First-principles data

* (CH₃)₂NNH₂* → CH₃N(CH₂)NH₂* + H* on Ru(0001) precovered with 4.9 C₂H₅/nm², cell cross-section 1.02 nm^2: harmonic transition-state theory on r2SCAN+rVV10//rev-vdW-DF2 (remark: the same calculation in rev-vdW-DF2 missed its lab check on clean surfaces' barriers; the layer has a lower arrangement that the search missed; the search may have missed a lower arrangement of the layer; may be too fast, as any rise to the separated fragments isn't counted) log10(kf/s⁻¹) at 200 °C 5.2, log10(kf/s⁻¹) at 300 °C 6.4, log10(kf/s⁻¹) at 400 °C 7.3
* dissociation of adsorbed HCHO into adsorbed CH₂ and O on Ir(111) at an EtCp precoverage of 1.9 nm⁻², cell cross-section 1.61 nm^2: harmonic transition-state theory on rev-vdW-DF2 (remark: this method missed its lab check on clean surfaces' barriers) log10(kf/s⁻¹) at 200 °C 3.4, log10(kf/s⁻¹) at 300 °C 5.2, log10(kf/s⁻¹) at 400 °C 6.4